Computed values

formula & symmetry & method & result \\
\hline
antiperovskite PtMn$_3$N & Pm-3m & r2SCAN meta-GGA & average partial charge on manganese by Bader partitioning 1.05 e; average partial charge on platinum by Bader partitioning -1.53 e; average partial charge on nitrogen by Bader partitioning -1.63 e \\
SnZn$_3$Pd$_4$Ba$_2$ & P-4m2 & r2SCAN meta-GGA & average partial charge on barium by Bader partitioning 1.27 e; average partial charge on palladium by Bader partitioning -0.80 e; average partial charge on zinc by Bader partitioning 0.15 e; average partial charge on tin by Bader partitioning 0.22 e \\
AuPd$_2$Ca & R-3m & r2SCAN meta-GGA & average partial charge on calcium by Bader partitioning 1.44 e; average partial charge on palladium by Bader partitioning -0.44 e; average partial charge on gold by Bader partitioning -0.55 e \\
NbHfBi$_3$O$_9$ & P2$_1$ & r2SCAN meta-GGA & average partial charge on bismuth by Bader partitioning 1.98 e; average partial charge on hafnium by Bader partitioning 2.70 e; average partial charge on niobium by Bader partitioning 2.83 e; average partial charge on oxygen by Bader partitioning -1.28 e \\
RuNi$_4$Nb & F-43m & r2SCAN meta-GGA & average partial charge on niobium by Bader partitioning 1.39 e; average partial charge on nickel by Bader partitioning -0.25 e; average partial charge on ruthenium by Bader partitioning -0.38 e \\
Al$_3$Mo & Immm & r2SCAN meta-GGA & average partial charge on molybdenum by Bader partitioning -2.27 e; average partial charge on aluminum by Bader partitioning 0.76 e \\
Pd$_4$Ca$_3$Ge$_4$ & I-43m & r2SCAN meta-GGA & average partial charge on calcium by Bader partitioning 1.41 e; average partial charge on palladium by Bader partitioning -0.80 e; average partial charge on germanium by Bader partitioning -0.26 e \\
Sr3CaMg3 & Cmmm & r2SCAN meta-GGA & average partial charge on strontium by Bader partitioning 1.08 e; average partial charge on calcium by Bader partitioning 1.04 e; average partial charge on magnesium by Bader partitioning -1.43 e \\
TlAgCuBr3 & P21/m & r2SCAN+rVV10 & average partial charge on thallium by Bader partitioning 0.67 e; average partial charge on silver by Bader partitioning 0.52 e; average partial charge on copper by Bader partitioning 0.49 e; average partial charge on bromine by Bader partitioning -0.56 e \\
Pd$_8$BaAs$_4$ & I4/m & r2SCAN meta-GGA & average partial charge on barium by Bader partitioning 1.40 e; average partial charge on palladium by Bader partitioning -0.15 e; average partial charge on arsenic by Bader partitioning -0.05 e \\
ZnCo$_2$Y$_6$ & Immm & r2SCAN meta-GGA & average partial charge on yttrium by Bader partitioning 1.03 e; average partial charge on cobalt by Bader partitioning -1.97 e; average partial charge on zinc by Bader partitioning -2.25 e \\
CuTiF6 & P-1 & r2SCAN+U & average partial charge on copper by Bader partitioning 1.53 e; average partial charge on titanium by Bader partitioning 2.60 e; average partial charge on fluorine by Bader partitioning -0.69 e \\
PtSrBr$_6$ & C2/c & r2SCAN+rVV10 & average partial charge on strontium by Bader partitioning 1.62 e; average partial charge on platinum by Bader partitioning 0.65 e; average partial charge on bromine by Bader partitioning -0.38 e \\
Al$_6$YLa$_5$ & Immm & r2SCAN meta-GGA & average partial charge on lanthanum by Bader partitioning 1.08 e; average partial charge on yttrium by Bader partitioning 1.40 e; average partial charge on aluminum by Bader partitioning -1.13 e \\
Rh8Pt2Sn & C2/m & r2SCAN meta-GGA & average partial charge on rhodium by Bader partitioning -0.05 e; average partial charge on platinum by Bader partitioning -0.27 e; average partial charge on tin by Bader partitioning 0.92 e \\
La2MgTiO6 & R-3 & r2SCAN meta-GGA & average partial charge on lanthanum by Bader partitioning 2.14 e; average partial charge on magnesium by Bader partitioning 1.75 e; average partial charge on titanium by Bader partitioning 2.32 e; average partial charge on oxygen by Bader partitioning -1.39 e \\
Pd$_5$LaCa$_4$ & P4/mmm & r2SCAN meta-GGA & average partial charge on calcium by Bader partitioning 1.34 e; average partial charge on lanthanum by Bader partitioning 1.38 e; average partial charge on palladium by Bader partitioning -1.35 e \\
Al$_2$Au$_7$Cu$_2$ & C2/m & r2SCAN meta-GGA & average partial charge on copper by Bader partitioning 0.19 e; average partial charge on gold by Bader partitioning -0.61 e; average partial charge on aluminum by Bader partitioning 1.95 e \\
L12 Rh$_3$Zr & Pm-3m & r2SCAN meta-GGA & average partial charge on zirconium by Bader partitioning 1.76 e; average partial charge on rhodium by Bader partitioning -0.59 e \\
PbRb$_2$Te$_2$ & P2$_1$/c & r2SCAN+rVV10 & average partial charge on rubidium by Bader partitioning 0.79 e; average partial charge on lead by Bader partitioning 0.55 e; average partial charge on tellurium by Bader partitioning -1.06 e \\
MnAgOS & P4/nmm & r2SCAN meta-GGA & average partial charge on silver by Bader partitioning 0.51 e; average partial charge on manganese by Bader partitioning 1.58 e; average partial charge on oxygen by Bader partitioning -1.25 e; average partial charge on sulfur by Bader partitioning -0.84 e \\
ZrAgFrSe$_3$ & Cmcm & r2SCAN+rVV10 & average partial charge on francium by Bader partitioning 0.80 e; average partial charge on silver by Bader partitioning 0.17 e; average partial charge on zirconium by Bader partitioning 2.05 e; average partial charge on selenium by Bader partitioning -1.01 e \\
TiMg$_7$H$_{16}$ & Fm-3m & r2SCAN meta-GGA & average partial charge on magnesium by Bader partitioning 1.71 e; average partial charge on titanium by Bader partitioning 1.47 e; average partial charge on hydrogen by Bader partitioning -0.84 e \\
AuRuSc$_2$ & P4/mmm & r2SCAN meta-GGA & average partial charge on scandium by Bader partitioning 1.56 e; average partial charge on ruthenium by Bader partitioning -1.69 e; average partial charge on gold by Bader partitioning -1.43 e \\